Computed values

## SnGa$_4$GeTe$_2$ in I-42m
r2SCAN+rVV10 results
formation energy per atom: -0.18 eV per atom